{"formula": "PtSn (10-11) [P6_3/mmc] on BN (0001) [P6_3/mmc]", "xc": "r²SCAN+rVV10", "shortest distance across the interface [Å]": 2.52, "interface dipole [eV]": 1.03}
{"formula": "RhGe/CdSe (10-10) metal-semiconductor junction", "xc": "r²SCAN with HSE06 band edges", "remark": "this method failed a lab check: a barrier's change between two contacts on one III–V crystal; this method failed a lab check: a barrier's change between two nitrides or other such compounds on Si or Ge", "Schottky barrier to the conduction band [eV]": 0.145, "Schottky barrier to the valence band [eV]": 1.27}
{"formula": "P-3m1 HfTe2(0001) on R-3c Al2O3(01-12), fit 2", "xc": "r²SCAN+rVV10", "shortest distance across the interface [Å]": 3.06, "interface dipole [eV]": -0.273}
{"formula": "I4/mmm In(101) on R3m GeTe(11-20)", "xc": "r²SCAN+rVV10 with HSE06 band edges", "remark": "this method failed a lab check: a barrier's change between two metals on one substrate", "Schottky barrier to the conduction band [eV]": 0.569}
{"formula": "Fm-3m Pt(110) on Ia-3 Pr2O3(110)", "xc": "r²SCAN+rVV10", "shortest distance across the interface [Å]": 2.04, "interface dipole [eV]": 2.96}
{"formula": "HfO2 (111) [Fm-3m] on RbNdO2 (0001) [R-3m]", "xc": "r²SCAN+rVV10", "work per unit area to separate the interface into two free surfaces [J/m2]": 0.253, "shortest distance across the interface [Å]": 3.30, "interface dipole [eV]": 0.816}
{"formula": "Ni3Sn4 (001) [C2/m] on NaCl (100) [Fm-3m]", "xc": "r²SCAN+rVV10", "remark": "this method failed a lab check: work of separation", "work per unit area to separate the interface into two free surfaces [J/m2]": 0.288}
{"formula": "Ir (001)/scheelite-type SrMoO4 (112)", "xc": "r²SCAN+rVV10", "interfacial distance [Å]": 1.50}
{"formula": "KBr (100) [Fm-3m] grown on RuAl2 (111) [Fddd]", "xc": "r²SCAN+rVV10 with HSE06 band edges", "valence band offset E_v(KBr) − E_v(RuAl2) [eV]": -4.39, "conduction band offset E_c(KBr) − E_c(RuAl2) [eV]": 0.529}
{"formula": "P63/mmc Hf(10-10) on I41/a HfGeO4(001)", "xc": "r²SCAN+rVV10", "shortest distance across the interface [Å]": 2.03, "interface dipole [eV]": -0.339}
{"formula": "BaTe (100) [Fm-3m] on SrTe (100) [Fm-3m]", "xc": "r²SCAN+rVV10", "work per unit area to separate the interface into two free surfaces [J/m2]": 0.799, "shortest distance across the interface [Å]": 3.41, "interface dipole [eV]": -0.142}
{"formula": "TiSi2 (010) [Cmcm] on BP (110) [F-43m]", "xc": "r²SCAN+rVV10", "remark": "this method failed a lab check: work of separation", "work per unit area to separate the interface into two free surfaces [J/m2]": 2.42}
{"formula": "ZnS0.5Te0.5/AlP0.6875Sb0.3125 heterojunction grown on GaAs(110)", "xc": "HSE06+SOC", "remark": "this method failed a lab check: barrier for electrons", "conduction band offset E_c(AlP0.6875Sb0.3125) − E_c(ZnS0.5Te0.5) [eV]": -0.351}
{"formula": "In (101) [I4/mmm] on CuAlO2 (01-12) [R-3m]", "xc": "r²SCAN+rVV10", "remark": "this method failed a lab check: work of separation", "work per unit area to separate the interface into two free surfaces [J/m2]": 0.604}
{"formula": "Ca2IrTaO6", "sg": "P21/c", "xc": "DFT-PBEsol", "modulus of rigidity (G) [GPa]": 77, "E-modulus [GPa]": 204}
{"formula": "Fm-3m LiCl(100) on Pnma GeSe(100)", "xc": "r²SCAN+rVV10 with HSE06 band edges", "valence band offset E_v(LiCl) − E_v(GeSe) [eV]": -2.92, "conduction band offset E_c(LiCl) − E_c(GeSe) [eV]": 3.64}